Computed values

PET-OMAD-S+D3(BJ) (machine-learned potential) run on Cs2CaZn2SeS3 (Cm) finished: K0 = 35 GPa
SG4 run on (110) Ti4WRu3 surface (P4/mmm), 10.8 Å thick layer finished: density of states within about 0.2 eV of the Fermi energy = 0.899 states/eV per atom
PET-MAD-S 1.6 (machine-learned potential) run on IrRhIn2 (P4/mmm), neutral antisite rhodium on the indium sublattice (RhIn), 32-atom simulation cell, with respect to the elemental phases finished: formation energy = 1.61 eV
r2SCAN+SOC run on CaIrNi (C2/m), neutral vacancy on the calcium sublattice (VCa), 36-atom supercell finished: density of states within about 0.4 eV of the Fermi energy = 0.767 states/eV per atom
MACE-MPA-0 (machine-learned potential) run on MgZnGa2Al2O8 (Imm2) finished: Debye temperature ΘD from the average sound velocity = 640.2 K
MGGAC run on Sn6SiO8 (I-4m2), substitutional lead on the tin site (PbSn), substituted fraction x = 1/12 finished: calculated largest gap near EF = 1.568 eV, calculated energy gap between occupied and unoccupied states = 1.568 eV
r²SCAN run on HfTiCrIr (I4/mmm) (remark: doubtful) finished: average volume per atom = 15.8 Å³/atom
GGA-PBEsol run on Sc2ZnAl3 (P63/mmc) (remark: without LO-TO splitting) finished: highest optical phonon frequency at Γ = 445 cm⁻¹
HSE06+D3(BJ) run on Sb6S4Se2Te3 (Cm) finished: electron band mass = 0.19 mₑ
MACE-MPA-0+D3(BJ) (machine-learned potential) run on Mg2VI6 (C2/m) (remark: without LO-TO splitting) finished: highest optical phonon frequency at Γ = 257 cm⁻¹
WC run on (110) AuBi surface (Fm-3m), 18.6 Å thick layer (remark: doubtful: it includes the strain energy of another functional's geometry) finished: E_surf = 0.64 J/m²
GGA-PBEsol run on (001) Fe2Pd8Al surface (C2/m), 5.8 Å thick layer finished: work function Φ = 4.62 eV
PBEsol+DMFT run on Ni4BC (I422) finished: calculated bandgap = 0.00 eV
rev-vdW-DF2 run on Ag4Bi3SbO4S4 (I4mm) finished: E_form = -0.75 eV/atom
r2SCAN+rVV10 run on K2PbHgCl6 (R3), substitutional barium on the potassium site (BaK) (site 2 of 2), substituted fraction x = 1/6 finished: net spin magnetic moment per cell = 1 Bohr magnetons, highest spin moment of any atom = 0.405 Bohr magnetons
MACE-MPA-0 (machine-learned potential) run on Ni6BSn2 (Fm-3m) finished: longitudinal sound velocity vl (polycrystalline) = 5.019 km/s, speed of sound (shear waves, polycrystal) = 2.424 km/s, Debye temperature ΘD from the average sound velocity = 351.6 K
PBEsol+DMFT run on MnFe2Ge3 (Cmmm) finished: largest long-lived d-shell local moment in the paramagnetic state = 2.262 Bohr magnetons, maximum instantaneous local moment of a d shell = 2.762 Bohr magnetons
DFT-LDA run on Ru2Rh2NiAl5, (110) slab, thickness: approx. 8 Å finished: density of states within about 0.2 eV of the Fermi energy = 0.537 states/eV per atom
HSE12 run on K2PdO2 (Cmc21) finished: calculated largest gap near EF = 3.887 eV, calculated energy gap between occupied and unoccupied states = 3.887 eV
r2SCAN+D3(BJ) run on antimony telluroiodide (C2/m), neutral interstitial antimony (Sb_i), 36-atom simulation cell, with respect to the elemental phases finished: formation energy = 1.96 eV
r²SCAN run on KAg3ZrSeS3 (R3m) finished: mh* (harmonic average over directions) = 1.084 mₑ, Voigt–Reuss–Hill shear modulus = 10.78 GPa, E_Hill = 28.61 GPa, νH = 0.327, longitudinal sound velocity vl (polycrystalline) = 3.128 km/s, speed of sound (shear waves, polycrystal) = 1.587 km/s
r2SCAN+rVV10 run on Rb2MnBr4 (I4/mmm), substitutional chlorine on the bromine site (ClBr) (next to 1 Mn), substituted fraction x = 1/16 finished: calculated largest gap near EF = 3.333 eV, calculated energy gap between occupied and unoccupied states = 3.333 eV
r2SCAN+rVV10 run on tungsten difluoride dioxide (Cc) finished: lattice parameter a = 9.126 Å, cell parameter along the b axis = 3.880 Å, unit-cell parameter c = 7.656 Å, density ρ = 6.850 g cm⁻³, mean nearest-neighbour (NN) spacing = 1.808 Å, ∠(a, c) of the conventional cell = 114.8 °
r²SCAN run on MgRh2Ni (I-4m2), neutral nitrogen in an interstitial position (N_i), 32-atom supercell finished: maximum displacement of a host atom from its unrelaxed position = 0.158 Å